First-principles data

At the r²SCAN level, an O atom (bonded to 2 Ga and 1 Zn; 3.71 Å from the defect) at interstitial H (charge +1; as a hydroxyl; nearest metals Ga at 2.3 Å, Zn at 2.5 Å, Zn at 2.5 Å, Ga at 2.9 Å and Ga at 3.1 Å) in amorphous Ga-Zn oxide (Ga:Zn = 2:1) (remark: such values missed their lab check; a learned potential made the glass) shows a ¹⁷O quadrupolar coupling constant C_Q of 5.10 MHz and an EFG asymmetry parameter η of 0.20.
At the r²SCAN level, ZnO in P6_3mc, #186 (wurtzite-type, compressed along [2-1-10] with transverse and shear stresses relaxed to zero) (remark: past the first instability in r2SCAN) shows a length of the most stretched Zn–O bond at 26% compressive strain of 1.959 Å, a length of the most stretched Zn–O bond at 28% compressive strain of 1.958 Å and a length of the most stretched Zn–O bond at 30% compressive strain of 1.962 Å.
According to HSE, Ta in an interstitial position (Ta(i)) in sapphire (Al2O3) (charge +2, spin 1/2, about Ci symmetry, nucleus: Al with 6 O at 1.77 to 2.22 Å, 2.33 Å from the atom with the most spin, mean of 2 alike) (remark: this charge is never the stable one; the isotropic part lacks core polarization) has a ²⁷Al Fermi contact coupling A_iso of -25.8 MHz and a ²⁷Al anisotropic hyperfine constant b (A∥ = a + 2b) of -0.69 MHz.
At the rev-vdW-DF2 level, a bilayer of SnSSe (Se-Sn-S from the bottom) on GaSe in AbbA CbA stacking (sites lettered from the bottom, anions in capitals, strained to a common lattice) (remark: not checked against measurements) shows an absolute VBM position (referenced to the vacuum above) of -6.268 eV and an E_CBM − E_vac (top side) of -5.665 eV.
According to r2SCAN molecular dynamics, the recoil ejection of Ir from the surface of clean (111) surface of iridium (outermost Ir, 9-fold Ir-Ir bonded to the surface, knocked at 25° to the outward normal with a random open azimuth, 12.25 eV recoil, single trajectory, 0.76 nm² slab cell, 0 K) has a potential energy gained by the system at time 162.77 fs of 8.41 eV, a potential energy gained by the system at time 217.99 fs of 9.07 eV and a potential energy gained by the system at time 305.66 fs of 9.14 eV.
According to PBEsol ΔSCF on r2SCAN+rVV10 geometries, an N atom (in C7H20HfN3; bonded to 2 C and Hf; one of 2 alike) of the adsorbed product of the step O-Hf(NEtMe)3* + MeNH2 → O-Hf(NHMe)(NEtMe)2* + HNEtMe (earlier: Hf(NEtMe)4 binds at O-H and loses NEtMe as HNEtMe) on OH-terminated α-cristobalite SiO2(101) bearing 4.9 single Si–OH groups per square nanometer (adsorbed at a surface density of 0.61 × 10¹⁴ per cm²) (remark: not checked against measurements; the product may have lower forms) has a nitrogen 1s core-level shift (CLS) from the N site with 2 C and one Hf as nearest neighbours in an isolated Hf(NEtMe)4 molecule of 0.06 eV.
At the r2SCAN ΔSCF on r2SCAN+rVV10 geometries level, a surface Ta atom (bonded to 5 N, and to N of the adsorbate; 0.5 Å below the adsorbate-free surface's top heavy atom; one of 2 alike) beside intact adsorbed Sn(NMe2)4 on clean, distorted cubic TaN(100) surface (adsorbed at a surface density of 0.65 × 10¹⁴ per cm²) (remark: its lab check passed, but had no case like this; the thin slab distorts; the surface is metastable, as it has a lower form; the slab is probably too thin, so it may be 0.4 eV off; its calibration, in a metal, may not carry over; at best metastable, as a reacted form is lower) shows a BE(Ta 4f7/2) relative to the Fermi edge with single-line experimental calibration of 23.90 eV.
According to PBE0-D3(BJ)/SMD//B3LYP-D4, the cleavage of the W-N bond by aqueous F⁻ in the WO2(OH)-NHWO2OH cluster model of an oxidized W nitride surface (1 M etchant, 3 more waters treated explicitly, bond from the metal to the incoming group forms first) (remark: this method missed its lab check; the metal has fewer neighbors than in many solids, so may react far more easily than its film; the metal may hold too few waters; ωB97M-V's barriers on metals are below measured ones; forms with a further bridge, which can be much lower, were left out) has a Δ‡G at 25 °C (greatest increase from the reactants or any preceding local minimum) of 15.8 kJ/mol and a log10 of the per-bond transition state theory rate in s⁻¹ at 25 °C in 1 M etchant of 10.0.